First-principles data

[r2SCAN meta-GGA] NiRhIrZr (No. 47): intrinsic resistivity at 300 K = 15.4 μΩ cm